Simulation summary

Crystal, Method, Transition-state Rh–O bond length for the bond being broken [Å], Magnitude of the imaginary frequency at the transition state in the rigid-slab approximation [cm⁻¹], net atomic Bader charges summed over the adsorbate in the transition state [e], Zero-point vibrational energy correction to the forward reaction barrier [eV]
the reaction Rh(CF3C(O)CC(CF3)O)* → Rh* + CF3C(O)CC(CF3)O* on Rh(111), rev-vdW-DF2, 2.33, 37, -0.73, 0.01